Simulation summary

| Crystal | Space group | System | Method | Result |
|---|---|---|---|---|
| AgCuCdSiSe4 | I-4 | - | r²SCAN | crystal density 5.44 g/cm3; energy relative to competing phases 1 meV atom⁻¹; E_coh 3.29 eV/atom |
| Al6C3N2 | R-3m | - | r²SCAN | net magnetization 0.0 μB/atom |
| MnAl3 | P6_3/mmc | double counting: fixed, bands: r2scan, kelvin: 600 | r2SCAN+DMFT at 600 K with a fixed double counting | change in resistivity ρ on lowering the assumed scattering rate from Γ to Γ/10 21 %; κ_el (DMFT, PM phase, T = 600 K) 10.9 W/m-K |
| Fe3Ni | P6_3/mmc | - | r²SCAN | net magnetization 2.3 μB/atom |
| Mg2AsN3 | Cmc2_1 | - | r2SCAN+rVV10 | enthalpy of formation -0.7 eV/atom |
| YBiO4 | P2/c | - | G0W0 with spin-orbit coupling | theoretical VBM–CBM gap 2.3 eV |
| Li2SrAg2 | I4/mmm | - | r²SCAN | enthalpy of formation -0.2 eV/atom |
| In3Se4 | I-42m | (112) surface | r2SCAN+rVV10 | surface energy 0.2 J/m² |
| Cu3GaTe4 | Pmn2_1 | - | Boltzmann equation in r2SCAN+rVV10 | Wigner coherence term as a fraction of the total lattice thermal conductivity at room temperature (r2SCAN, Boltzmann transport) 1.35 %; r2SCAN Boltzmann-equation mean phonon linewidth relative to frequency at room temperature 1.09 % |
| V3Mo3Si2(13-41) slab | R32 | - | r²SCAN | surface energy 3.1 J/m² |
| LiZn2GaS4 | I-42m | - | derived from AMSET without the carriers' screening of phonons (r2SCAN's bands fitted to HSE06's, with spin-orbit coupling), and from the phonons' Boltzmann equation (r2SCAN) | peak p-type ZT at 600 K with the lattice thermal conductivity scaled from 300 K 0.105 |
| Sr3Ag11 | Immm | - | r²SCAN | crystal density 7.57 g/cm3; energy relative to competing phases 21 meV atom⁻¹; E_coh 2.83 eV/atom; electronic density of states at the Fermi level N(E_F) 0.30 per eV per atom |
| Mg3ZrIr4 | P4/mmm | - | r²SCAN | crystal density 12.52 g/cm3; energy relative to competing phases 7 meV atom⁻¹; E_coh 5.53 eV/atom; electronic density of states at the Fermi level N(E_F) 0.32 per eV per atom |
| Sc6AsS5(1 3 1) slab | C2/m | - | r²SCAN | surface energy 0.7 J/m² |
| Ga2Te2S | Cc | - | phonons at Γ and the response to a field (r2SCAN+rVV10) | static dielectric constant ε_s (AMSET input) 11.5; effective polar phonon energy 24 meV |
| ordered SnTe0.25S0.75(1 -1 1) slab | P-1 | - | r2SCAN+rVV10 | surface energy 0.3 J/m² |